Simulation summary

| crystal | case | method | remark | result |
|---|---|---|---|---|
| HBr on free-standing graphene | molecularly adsorbed at 0.77 per nm² | r2SCAN+rVV10 | - | distortion energy of the surface on adsorption 0.00 eV; E_def(adsorbate) 0.00 eV; interaction energy of adsorbate and substrate frozen in their adsorbed geometries -0.17 eV; adsorption energy contribution from nonlocal vdW correlation -0.10 eV; ΔZPVE upon adsorption 0.02 eV; highest harmonic vibrational frequency of the adsorbate 2558 1/cm |
| H₂S on Si₀.₅Ge₀.₅(100) whose Si–Ge dimers carry OH on Si and H on Ge, alternating sides along the row | molecularly adsorbed at 0.82 per nm² | r2SCAN+rVV10 | one random arrangement of the alloy | distortion energy of the surface on adsorption 0.03 eV; E_def(adsorbate) 0.00 eV; interaction energy of adsorbate and substrate frozen in their adsorbed geometries -0.47 eV; adsorption energy contribution from nonlocal vdW correlation -0.12 eV; ΔZPVE upon adsorption 0.06 eV; highest harmonic vibrational frequency of the adsorbate 2692 1/cm |
| N₂O on Ru(0001) precovered with 0.25 ML O in hcp sites, (2×2) cell | molecularly adsorbed at 0.99 per nm² | r2SCAN+rVV10 | at best metastable, as a reacted form is lower in r2SCAN+rVV10 | distortion energy of the surface on adsorption 0.04 eV; E_def(adsorbate) 0.00 eV; interaction energy of adsorbate and substrate frozen in their adsorbed geometries -0.91 eV; adsorption energy contribution from nonlocal vdW correlation -0.21 eV; ΔZPVE upon adsorption 0.02 eV; highest harmonic vibrational frequency of the adsorbate 2380 1/cm |
| atomic H adsorbed on Ir(111), with a quarter layer of O in fcc hollows (2×2) | 0.98 adsorbates per nm² | r2SCAN+rVV10 | - | distortion energy of the surface on adsorption 0.03 eV; interaction energy of adsorbate and substrate frozen in their adsorbed geometries -2.96 eV; adsorption energy contribution from nonlocal vdW correlation -0.04 eV; ΔZPVE upon adsorption 0.20 eV; highest harmonic vibrational frequency of the adsorbate 2198 1/cm |
| H2Se adsorbed on hydroxylated anatase TiO2(001), with 4.7 terminal OH per nm² | coverage 0.78 per nm², intact | r2SCAN+rVV10 | the real surface's reconstruction is left out | distortion energy of the surface on adsorption 0.05 eV; E_def(adsorbate) 0.00 eV; interaction energy of adsorbate and substrate frozen in their adsorbed geometries -0.48 eV; adsorption energy contribution from nonlocal vdW correlation -0.12 eV; ΔZPVE upon adsorption 0.06 eV; highest harmonic vibrational frequency of the adsorbate 2412 1/cm |
| atomic H adsorbed on bare monoclinic ZrO2(001) | coverage 0.93 per nm² | r2SCAN+rVV10 | the surface is metastable, as it has a lower form | distortion energy of the surface on adsorption 1.30 eV; interaction energy of adsorbate and substrate frozen in their adsorbed geometries -3.02 eV; adsorption energy contribution from nonlocal vdW correlation -0.05 eV; ΔZPVE upon adsorption 0.30 eV; highest harmonic vibrational frequency of the adsorbate 3574 1/cm |
| H2 adsorbed on bare amorphous InGaZnO4 | coverage 0.86 per nm², intact | r2SCAN+rVV10 | one small patch, and a learned potential made the glass | distortion energy of the surface on adsorption 0.03 eV; E_def(adsorbate) 0.00 eV; interaction energy of adsorbate and substrate frozen in their adsorbed geometries -0.26 eV; adsorption energy contribution from nonlocal vdW correlation -0.05 eV; ΔZPVE upon adsorption 0.09 eV; highest harmonic vibrational frequency of the adsorbate 4180 1/cm |
| EtOH adsorbed on α-cristobalite SiO2(101) with 4.9 F per nm² | molecularly adsorbed at 0.61 per nm² | r2SCAN+rVV10 | - | distortion energy of the surface on adsorption 0.07 eV; E_def(adsorbate) 0.00 eV; interaction energy of adsorbate and substrate frozen in their adsorbed geometries -0.56 eV; adsorption energy contribution from nonlocal vdW correlation -0.20 eV |